Simulation summary

CrP2O7 [P21, No. 4] was studied in HSE06, on the structure from r²SCAN+U, where its optical dielectric constant equals 3.63. Mn3PaO6 [P1, No. 1] was studied in HSE06, on the structure from r²SCAN, where its optical dielectric constant equals 4.67. Within r2SCAN meta-GGA, CsSbS2 [P21/c, No. 14] is found to have an optical dielectric constant of 5.21. Cs2WO4 [Pnma] was studied in HSE06 hybrid DFT, where its optical dielectric constant equals 2.52, its min ω_opt(Γ) equals -22 cm⁻¹ and its top of the phonon spectrum at Γ with the LO–TO correction applied equals 961 cm⁻¹. clinopyroxene MgGeO3 [C2/c] was studied in r2SCAN meta-GGA, where its optical dielectric constant equals 3.17, its lowest optic-mode frequency ω_opt,min equals 120 cm⁻¹ and its top of the phonon spectrum at Γ with the LO–TO correction applied equals 900 cm⁻¹. Within HSE06 hybrid DFT, scheelite-type CaMoO4 [I41/a] is found to have an optical dielectric constant of 3.51, a min ω_opt(Γ) of 115 cm⁻¹ and a top of the phonon spectrum at Γ with the LO–TO correction applied of 943 cm⁻¹. Within r2SCAN meta-GGA, Cs2Li3GaO4 [Ibam, No. 72] is found to have an optical dielectric constant of 3.22, a min ω_opt(Γ) of 49 cm⁻¹ and a top of the phonon spectrum at Γ with the LO–TO correction applied of 647 cm⁻¹. Within r²SCANh, GaSb3O6 [Cc] is found to have an optical dielectric constant of 4.04, a min ω_opt(Γ) of 30 cm⁻¹ and a top of the phonon spectrum at Γ with the LO–TO correction applied of 816 cm⁻¹.